First-principles data

According to r2SCAN+rVV10, Sn₀.₈In₀.₁₂Si₀.₀₈Ox glass (remark: a learned potential made the glass) has a high-frequency relative permittivity (ε∞) of 4.11 and a static permittivity εs of 14.4.